Simulation summary

With r2SCAN+rVV10, we obtain for Sb-121 Mossbauer data on AuIrBaSb₂ [P4/nmm] an average Mössbauer isomer shift (IS) referenced to InSb of 0.96 mm/s.

Calculations on the 121Sb Mössbauer spectrum of Hf2CoIrSb2 [Pm] with r2SCAN yield an average Mössbauer isomer shift (IS) referenced to InSb of 2.97 mm/s.

Calculations on Sb-121 Mossbauer data on ordered Sc₂SbTe₀.₅Se₀.₅ [P2/m] with r2SCAN yield an average Mössbauer isomer shift (IS) referenced to InSb of 1.53 mm/s.

Calculations on Sb-121 Mossbauer data on Pd₄RhBa₂Sb₃ [P4̄m2] with r2SCAN yield an average Mössbauer isomer shift (IS) referenced to InSb of 0.89 mm/s.

Calculations on Sb-121 Mossbauer data on GaRb₂Sb₂ [Pnma] with r2SCAN+rVV10 yield an average Mössbauer isomer shift (IS) referenced to InSb of -0.02 mm/s.

Calculations on Sb-121 Mossbauer data on Pd₃TaMg₂Sb₃ [Cc] with r2SCAN yield an average Mössbauer isomer shift (IS) referenced to InSb of 1.88 mm/s.

Calculations on the 121Sb Mössbauer spectrum of CsRb3Ag2Sb2 [Pm] with r2SCAN+rVV10 yield an average Mössbauer isomer shift (IS) referenced to InSb of 1.04 mm/s.

Calculations on Sb-121 Mossbauer data on Pd₂NiSb₄ [C2/m] with r2SCAN yield an average Mössbauer isomer shift (IS) referenced to InSb of -0.96 mm/s.

With r2SCAN, we obtain for Sb-121 Mossbauer data on Cu₆CaSb₄ [P6̄] an average Mössbauer isomer shift (IS) referenced to InSb of -0.45 mm/s.

Calculations on Sb-121 Mossbauer data on ordered In₀.₅Al₀.₅Sb [R3m] with r2SCAN+rVV10 yield an average Mössbauer isomer shift (IS) referenced to InSb of 0.96 mm/s.

With r2SCAN, we obtain for Sb-121 Mossbauer data on Sb₂OSe₂ [Cmc2₁] an average Mössbauer isomer shift (IS) referenced to InSb of -7.03 mm/s.

With r2SCAN, we obtain for the 121Sb Mössbauer spectrum of Mn3InSb5 [P6/mmm] an average Mössbauer isomer shift (IS) referenced to InSb of -1.88 mm/s.

With r2SCAN, we obtain for Sb-121 Mossbauer data on Cu₃NiLa₂Sb₄ [P4̄m2] an average Mössbauer isomer shift (IS) referenced to InSb of 0.63 mm/s.

With r2SCAN+rVV10, we obtain for Sb-121 Mossbauer data on HfCaSb₂ [R3m] an average Mössbauer isomer shift (IS) referenced to InSb of 1.25 mm/s.

Calculations on Sb-121 Mossbauer data on Sb₄S₅Cl₂ [Pnma] with r2SCAN+rVV10 yield an average Mössbauer isomer shift (IS) referenced to InSb of -5.28 mm/s.

With r2SCAN, we obtain for Sb-121 Mossbauer data on Rh₇La₃Sb₄ [C2/m] an average Mössbauer isomer shift (IS) referenced to InSb of 1.81 mm/s.

With r2SCAN+rVV10, we obtain for Sb-121 Mossbauer data on SbS₂ [C2/m] an average Mössbauer isomer shift (IS) referenced to InSb of -6.14 mm/s.

With r2SCAN, we obtain for Sb-121 Mossbauer data on AgSbOS [P2₁] an average Mössbauer isomer shift (IS) referenced to InSb of -4.02 mm/s.

Calculations on Sb-121 Mossbauer data on ordered Cs₁.₅K₀.₅AuSb [Pm] with r2SCAN+rVV10 yield an average Mössbauer isomer shift (IS) referenced to InSb of 0.90 mm/s.

With r2SCAN+rVV10, we obtain for Sb-121 Mossbauer data on La₆Sb₅Te [C2/m] an average Mössbauer isomer shift (IS) referenced to InSb of 1.11 mm/s.

Calculations on Sb-121 Mossbauer data on MnZr₁₀Sb₅ [I422] with r2SCAN yield an average Mössbauer isomer shift (IS) referenced to InSb of 2.29 mm/s.

With r2SCAN, we obtain for Sb-121 Mossbauer data on Ti₁₀Sb₇ [P3̄1m] an average Mössbauer isomer shift (IS) referenced to InSb of 1.83 mm/s.

With r2SCAN+rVV10, we obtain for Sb-121 Mossbauer data on Y₄Sb₂AsTe [P2/m] an average Mössbauer isomer shift (IS) referenced to InSb of 1.59 mm/s.

With r2SCAN, we obtain for the 121Sb Mössbauer spectrum of TiSb3(PO4)6 [R3] an average Mössbauer isomer shift (IS) referenced to InSb of 5.53 mm/s.